TcMn₂B (Cmcm, No. 63) by DFT (r2SCAN) => bulk modulus K 185 GPa
HfAl₃Si (Cmcm, No. 63) by DFT (r2SCAN) => magnetic moment 0.00 μB/atom
Fe3InO6 (Pc) by hybrid DFT (HSE06) => atomic volume 10.7 Å3/atom
BaAu₃GaS₄ (Pbca, No. 61) by DFT (r2SCAN) => atomic volume 26.0 Å3/atom
TiVO₄ (Cmmm, No. 65) by r2SCAN+U => calculated density 4.45 g/cm3, E_hull (compound itself excluded from the hull) 25 meV/atom
AgPF₆ (Fm3̄m, No. 225) by hybrid DFT (HSE06) => calculated lowest direct bandgap 5.47 eV
Sc₃O₄ (P321, No. 150) by DFT (r2SCAN) => magnetic moment 0.00 μB/atom
NiMnAl₂O₆ (R3, No. 146) by r2SCAN+U => magnetic moment 0.10 μB/atom
NaBaTaReO₆ (P4/nmm, No. 129) by hybrid DFT (HSE06) => heat of formation -2.43 eV atom⁻¹
LaAuRuO₄ (Pbam, No. 55) by DFT (r2SCAN) => heat of formation -1.85 eV atom⁻¹
ErCoGe (P6̄2m, No. 189) by DFT (r2SCAN) => heat of formation -0.64 eV atom⁻¹
Li₄NbO₅ (C2/c, No. 15) by spin-polarised G0W0 from HSE06 (with r2SCAN+U's spin-orbit coupling added) => conduction band edge spin splitting (HSE06+G0W0 with SOC) 2.81 eV, energy of the lowest unoccupied d state above the CBM (G0W0 on HSE06, with SOC) 2.80 eV
RbEuS₂(101̄4) surface (R3̄m, No. 166) by DFT (r2SCAN) => vacuum work function 4.50 eV
WRu₃B (Pm3̄m, No. 221) by DFT (r2SCAN) => bulk modulus K 308 GPa
ScAgC (P2₁/m, No. 11) by DFT (r2SCAN) => calculated density 6.25 g/cm3, E_hull (compound itself excluded from the hull) 35 meV/atom, cohesive energy 5.20 eV atom⁻¹, D(E_F) 0.31 per eV per atom
Mg₂MoO₅ (P2₁/m, No. 11) by DFT (r2SCAN) => heat of formation -2.52 eV atom⁻¹
KCuTe (P6₃/mmc, No. 194) by DFT (r2SCAN) => calculated density 4.46 g/cm3, E_hull (compound itself excluded from the hull) -6 meV/atom, cohesive energy 3.05 eV atom⁻¹
Nb₄Mn₃Ge (I4/mmm, No. 139) by DFT (r2SCAN) => bulk modulus K 144 GPa
Na₂Cu₂F₇ (Imma, No. 74) by r2SCAN+U => maximum local moment m_max 1.18 μ_B, J_s 0.00 T, min(E_non-FM) − E_FM -51 meV per magnetic atom
CrMoN2 (R3m) by DFT (r2SCAN) => maximum local moment m_max 2.52 μ_B, J_s 0.00 T, modulus of the electron spin polarization P(E_F) 0.00 %, min(E_non-FM) − E_FM -188 meV per magnetic atom
Nb₁₂CrMn₃ (Fm3̄, No. 202) by DFT (r2SCAN) => atomic volume 17.2 Å3/atom
LiAlTiO₄ (Imma, No. 74) by hybrid DFT (HSE06) => calculated bandgap 4.34 eV
Cu₂Hg₂SnO₅ (C2/c, No. 15) by r2SCAN+rVV10 => atomic volume 17.2 Å3/atom
MgSe (Fm3̄m, No. 225) by hybrid DFT (HSE06) => calculated bandgap 3.31 eV [lab value: MgSe (zinc blende, F-43m): band gap = 4.05 eV (300 K)]
Ca₂La₃Ge₅ (Cmcm, No. 63) by DFT (r2SCAN) => atomic volume 26.1 Å3/atom
SrAlO₂F (P1, No. 1) by DFT (r2SCAN) => E_hull (compound itself excluded from the hull) 63 meV/atom, cohesive energy 5.94 eV atom⁻¹
BeB₂O₄ (Pc, No. 7) by AFQMC on cohesion (against r2SCAN) => ΔE_coh (AFQMC − DFT) -0.07 eV atom⁻¹
FeF₅ (I4₁md, No. 109) by r2SCAN+U => min(E_non-FM) − E_FM -84 meV per magnetic atom
PdCrSe3 (P21/m) by r2SCAN+rVV10 => calculated density 6.66 g/cm3, E_hull (compound itself excluded from the hull) 34 meV/atom, cohesive energy 3.82 eV atom⁻¹, D(E_F) 0.26 per eV per atom
V₂Fe₄BeSi (R3̄m, No. 166) by DFT (r2SCAN) => calculated lowest direct bandgap 0.50 eV
WMo₂N₆ (P3m1, No. 156) by DFT (r2SCAN) => calculated bandgap 1.23 eV
Co₂TeBr₂ (I4̄m2, No. 119) by r2SCAN+rVV10 => atomic volume 27.1 Å3/atom